First-principles data

DFT-HSE06 predicts that a neutral missing sulfur atom (v_S) (site 2 of 4) in Mg3Pb4S7 [R-3m, rhombohedral] (42-atom supercell, referenced to the pure elements) (remark: doubtful: it includes the strain energy of another functional's geometry) has a formation enthalpy of 1.9 eV.
DFT-r2SCAN gives neutral indium on the gallium site (In_Ga) in Hf2Pd2Cu2InGa [P-4m2, tetragonal] (32-atom supercell, referenced to the pure elements) a formation enthalpy of 0.2 eV.
DFT-r2SCAN predicts that a neutral missing cobalt atom (v_Co) (next to 6 Al and 6 Co) in Co2AgAl2 [R3m, rhombohedral] (35-atom supercell, referenced to the pure elements) has a formation enthalpy of 1.2 eV.
DFT-PBEsol predicts that a neutral Co vacancy (site 3 of 3) in Fe13Co3 [P4/mmm] (32-atom cell, Co-rich) has a formation enthalpy of 2.4 eV.
DFT (LDA) predicts that the neutral phosphorus self-interstitial (P_i) in ordered In0.25Al0.75P [P-4m2, tetragonal] (64-atom supercell, referenced to the pure elements) (remark: doubtful: it includes the strain energy of another functional's geometry) has a formation enthalpy of 2.9 eV.
vdW-DF-C09 predicts that neutral lithium at an interstitial site (Li_i) in SnSiO3 [R-3, rhombohedral] (30-atom supercell, referenced to the pure elements) (remark: doubtful: it includes the strain energy of another functional's geometry) has a formation enthalpy of 0.1 eV.
DFT-HSE06 predicts that a neutral Te interstitial in MgMnTeO6 [P312] (27-atom cell, from the pure elements) (remark: not the ground state; doubtful: it includes the strain energy of another functional's geometry) has a formation enthalpy of 6.6 eV.
DFT-PBEsol predicts that a neutral missing platinum atom (v_Pt) in ZrPtIn [F-43m, cubic] (24-atom supercell, referenced to the pure elements) has a formation enthalpy of 3.0 eV.
r²SCAN+D3(BJ) gives a neutral As vacancy in In2Ga2P3As [Fmm2] (32-atom cell, from the pure elements) (remark: doubtful: it includes the strain energy of another functional's geometry) a formation enthalpy of 3.0 eV.
DFT (LDA) predicts that neutral zinc on the tin site (Zn_Sn) in ZnGa2SnN4 [I-4, tetragonal] (40-atom supercell, referenced to the pure elements) (remark: doubtful: it includes the strain energy of another functional's geometry) has a formation enthalpy of 2.7 eV.
PET-OMat-S+D3(BJ) (machine-learned potential) predicts that a neutral missing tellurium atom (v_Te) (site 8 of 8) in BiSb5SeTe8 [P1, triclinic] (30-atom supercell, referenced to the pure elements) has a formation enthalpy of 1.8 eV.
r²SCAN+rVV10 gives a neutral Zn vacancy in SrRuZnP [P4/nmm] (32-atom cell, from the pure elements) (remark: doubtful) a formation enthalpy of 0.4 eV.
DFT-r2SCAN gives a neutral missing nitrogen atom (v_N) (site 2 of 2) in ScHf5N6 [C2/m, monoclinic] (36-atom supercell, referenced to the pure elements) (remark: doubtful) a formation enthalpy of 3.7 eV.
DFT-r2SCAN gives a neutral missing sulfur atom (v_S) (site 4 of 6) in Zn7S6Te [R3m, rhombohedral] (42-atom supercell, referenced to the pure elements) a formation enthalpy of 4.2 eV.
MS-PBEl predicts that neutral nitrogen at an interstitial site (N_i) in CaZn4Al2 [I4/mmm, tetragonal] (28-atom supercell, referenced to the pure elements) (remark: doubtful: it includes the strain energy of another functional's geometry) has a formation enthalpy of 0.2 eV.
r²SCAN+D4 gives neutral gallium on the arsenic site (Ga_As) (site 4 of 4) in GaAl6P3As4 [Imm2, orthorhombic] (28-atom supercell, referenced to the pure elements) a formation enthalpy of 3.3 eV.